Calculated properties

Q: What does transition-state theory on CCSD(T)//PBE0-D3(BJ) give for the gas-phase reaction Hf(tBu)(OMe)3 → HfH(OMe)3 + Me2C=CH2 (remark: not checked against measurements)?
A: The log10 of the high-pressure rate constant in s⁻¹ (200 °C) is -4.1, the log10 of the high-pressure rate constant in s⁻¹ (300 °C) is -1.0 and the log10 of the high-pressure rate constant in s⁻¹ (400 °C) is 1.2.

Q: What does transition-state theory on r2SCAN-D4//PBE0-D3(BJ) give for the gas-phase reaction Hf(NMe2)3(NiPr2) → Hf(NHiPr)(NMe2)3 + propene (remark: not checked against measurements)?
A: The log10 of the high-pressure rate constant in s⁻¹ (200 °C) is -17.3, the log10 of the high-pressure rate constant in s⁻¹ (300 °C) is -12.0 and the log10 of the high-pressure rate constant in s⁻¹ (400 °C) is -8.2.

Task: estimate the transition-state theory on CCSD(T)//PBE0-D3(BJ) result for the gas-phase reaction TaCl4(NHiPr) → TaHCl4 + HN=CMe2 (remark: not checked against measurements; the saddle lies below the separated products).
Answer: log10 of the high-pressure rate constant in s⁻¹ (200 °C) -4.9, log10 of the high-pressure rate constant in s⁻¹ (300 °C) -1.8 and log10 of the high-pressure rate constant in s⁻¹ (400 °C) 0.4

Q: What does transition-state theory on ωB97M(2)//PBE0-D3(BJ) give for the gas-phase reaction Si(iBu)(NMe2)3 → SiH(NMe2)3 + Me2C=CH2 (remark: not checked against measurements)?
A: The log10 of the high-pressure rate constant in s⁻¹ (200 °C) is -22.3, the log10 of the high-pressure rate constant in s⁻¹ (300 °C) is -16.1 and the log10 of the high-pressure rate constant in s⁻¹ (400 °C) is -11.7.

Q: What does transition-state theory on CCSD(T)//PBE0-D3(BJ) give for the gas-phase reaction BH2(NiPr2) → BH + HNiPr2 (remark: not checked against measurements; the saddle lies below the separated products)?
A: The log10 of the high-pressure rate constant in s⁻¹ (200 °C) is -34.8, the log10 of the high-pressure rate constant in s⁻¹ (300 °C) is -26.3 and the log10 of the high-pressure rate constant in s⁻¹ (400 °C) is -20.3.

Q: What does transition-state theory on ωB97M-V give for the gas-phase reaction Li(OiPr) → LiH + Me2CO (remark: not checked against measurements; the saddle lies below the separated products)?
A: The log10 of the high-pressure rate constant in s⁻¹ (200 °C) is -2.9, the log10 of the high-pressure rate constant in s⁻¹ (300 °C) is 0.6 and the log10 of the high-pressure rate constant in s⁻¹ (400 °C) is 3.1.

Q: What does transition-state theory on r2SCAN-D4//PBE0-D3(BJ) give for the gas-phase reaction BH2(OEt) → BH3 + MeCHO (remark: not checked against measurements; the saddle lies below the separated products)?
A: The log10 of the high-pressure rate constant in s⁻¹ (200 °C) is -7.8, the log10 of the high-pressure rate constant in s⁻¹ (300 °C) is -4.0 and the log10 of the high-pressure rate constant in s⁻¹ (400 °C) is -1.4.

Q: What does transition-state theory on PBE0-D3(BJ) give for the gas-phase reaction ZnHI → Zn + HI (remark: not checked against measurements)?
A: The log10 of the high-pressure rate constant in s⁻¹ (200 °C) is -13.1, the log10 of the high-pressure rate constant in s⁻¹ (300 °C) is -8.3 and the log10 of the high-pressure rate constant in s⁻¹ (400 °C) is -5.0.

Task: estimate the transition-state theory on CCSD(T)//PBE0-D3(BJ) result for the gas-phase reaction Al(NHtBu)3 → Al(NH2)(NHtBu)2 + Me2C=CH2 (remark: not checked against measurements).
Answer: log10 of the high-pressure rate constant in s⁻¹ (200 °C) -17.6, log10 of the high-pressure rate constant in s⁻¹ (300 °C) -12.2 and log10 of the high-pressure rate constant in s⁻¹ (400 °C) -8.3

Q: What does transition-state theory on CCSD(T)//PBE0-D3(BJ) give for the gas-phase reaction SiMe3(NiPr2) → SiHMe3 + iPrN=CMe2 (remark: not checked against measurements)?
A: The log10 of the high-pressure rate constant in s⁻¹ (200 °C) is -23.3, the log10 of the high-pressure rate constant in s⁻¹ (300 °C) is -17.0 and the log10 of the high-pressure rate constant in s⁻¹ (400 °C) is -12.5.

Q: What does transition-state theory on PBE0-D3(BJ) give for the gas-phase reaction SiH3(NC4H8) → SiH2 + pyrrolidine (NC4H8: pyrrolidino) (remark: not checked against measurements; the saddle lies below the separated products)?
A: The log10 of the high-pressure rate constant in s⁻¹ (200 °C) is -15.6, the log10 of the high-pressure rate constant in s⁻¹ (300 °C) is -10.5 and the log10 of the high-pressure rate constant in s⁻¹ (400 °C) is -6.9.

Task: estimate the transition-state theory on ωB97M(2)//PBE0-D3(BJ) result for the gas-phase reaction GaMe2(tBu) → GaHMe2 + Me2C=CH2 (remark: not checked against measurements).
Answer: log10 of the high-pressure rate constant in s⁻¹ (200 °C) -5.1, log10 of the high-pressure rate constant in s⁻¹ (300 °C) -2.1 and log10 of the high-pressure rate constant in s⁻¹ (400 °C) 0.1